* hydrogen–vacancy complex (one H in V_O) in amorphous InGaZnO4 quenched at a rate of 3 K ps⁻¹: HSE06 (relaxed in HSE06) (remark: a learned potential made the glass; not checked against measurements; the RPA puts such levels lower in energy; leaves out sites that trap nothing; some of its traps are shallow in r2SCAN, and may ionise in a larger cell) SD of the (+1/-1) CTL over sites 0.27 eV, transition energy E(+1/-1), standard deviation over sites, after any downhill jump in each charge state 0.20 eV